With HSE, we obtain for Re on the Cu site in L12-ordered Au3Cu (on 1 of 8 sublattice sites) (remark: doubtful: it includes the strain energy of another functional's geometry) a substitution energy of 3.79 eV. With LDA, we obtain for Sb on the Te site (next to 4 Hg) in HgZnTe2 in P3m1, No. 156 (on 1 of 16 sublattice sites) a substitution energy of 0.73 eV. With HSE06+D3(BJ), we obtain for Sb on the Se site (site 4 of 5) in Hf4S3Se5 in P3m1, No. 156 (on 1 of 20 sublattice sites) (remark: doubtful: it includes the strain energy of another functional's geometry) a substitution energy of 2.92 eV. Calculations on Zn on the Mo site in MoN in P3m1, No. 156 (on 1 of 18 sublattice sites) with r²SCAN yield a substitution energy of 0.38 eV. With PET-MAD-S 1.6+D3(BJ) (machine-learned potential), we obtain for P on the S site (site 5 of 8) in Sn3Pt2S8Se2 in P3m1, No. 156 (on 1 of 24 sublattice sites) a substitution energy of 0.80 eV. Calculations on I on the Se site in Cs4KCuO2Se in P4/mmm, No. 123 (on 1 of 4 sublattice sites) with LDA (remark: doubtful: it includes the strain energy of another functional's geometry) yield a substitution energy of -0.09 eV. Calculations on Lu on the La site (8-fold site) in La2SiO5 in P21/c, No. 14 (on 1 of 8 sublattice sites) with BLYP (remark: doubtful: it includes the strain energy of another functional's geometry) yield a substitution energy of 0.71 eV. Calculations on Al on the In site in InGeTe in R-3m, No. 166 (on 1 of 8 sublattice sites) with vdW-DF2 yield a substitution energy of -0.58 eV. Calculations on In on the Tl site (site 1 of 2) in RbLaTl2I6 in R3, No. 146 (on 1 of 6 sublattice sites) with HSE yield a substitution energy of 0.47 eV. With MACE-MPA-0 (machine-learned potential), we obtain for O substituting for N in Ti6N in P-31m (1 in 4) a substitution energy of -1.80 eV. Calculations on N on the C site in Y2CSe in P63/mmc, No. 194 (on 1 of 8 sublattice sites) with GGA-PBEsol yield a substitution energy of -2.80 eV. With GGA-PBEsol, we obtain for Ti on the vanadium site in V3S4 in P63/m, No. 176 (on 1 of 12 sublattice sites) a substitution energy of -0.98 eV. Calculations on Cs on the K site in KCNSe in P21/c, No. 14 (on 1 of 8 sublattice sites) with PET-OMAD-S (machine-learned potential) yield a substitution energy of -0.09 eV. With optB88-vdW, we obtain for Ge on the Al site in ScIn2AlN4 in R3m, No. 160 (on 1 of 4 sublattice sites) (remark: doubtful: it includes the strain energy of another functional's geometry) a substitution energy of 3.85 eV. With rMS-RPBEl, we obtain for Ta substituting for In in CuAu-ordered CuInS2 in P-4m2 (1 in 8) (remark: doubtful: it includes the strain energy of another functional's geometry) a substitution energy of 1.08 eV. With LDA, we obtain for Hg substituting for Ga (site 1 of 3) in InGa3Al2N6 in P3m1 (1 in 12) (remark: doubtful: it includes the strain energy of another functional's geometry) a substitution energy of 4.70 eV. With LDA, we obtain for Te on the Se site (next to 3 Cd and 1 Mg) in MgCd6ZnSe8 in P-42m, No. 111 (on 1 of 16 sublattice sites) (remark: doubtful: it includes the strain energy of another functional's geometry) a substitution energy of 0.54 eV. Calculations on Sc substituting for Ti in TiV5Pd2 in P-4m2 (1 in 4) with GGA-PBEsol yield a substitution energy of 0.67 eV. Calculations on Pb on the Ga site (6-fold site) in KGa3 in F222, No. 22 (on 1 of 18 sublattice sites) with LDA (remark: doubtful: it includes the strain energy of another functional's geometry) yield a substitution energy of 0.89 eV. Calculations on Cd on the Hf site in cotunnite HfO2 in Pnma, No. 62 (on 1 of 8 sublattice sites) with LDA (remark: doubtful: it includes the strain energy of another functional's geometry) yield a substitution energy of 11.13 eV. Calculations on W on the Bi site in Sr2LuBiO6 in R-3, No. 148 (on 1 of 4 sublattice sites) with GGA-PBEsol (remark: doubtful: two programs disagree under PBEsol) yield a substitution energy of -4.98 eV. Calculations on Mn on the Cr site in Sc2CrH6 in Fm-3m, No. 225 (on 1 of 4 sublattice sites) with MS0 yield a substitution energy of -0.55 eV. With HSE, we obtain for Nb on the Mn site in L12 MnPt3 (on 1 of 8 sublattice sites) (remark: doubtful) a substitution energy of -1.49 eV. With r2SCAN+D3(BJ), we obtain for As on the S site (site 1 of 2) in ZrS2 in P63mc, No. 186 (on 1 of 16 sublattice sites) a substitution energy of 3.00 eV.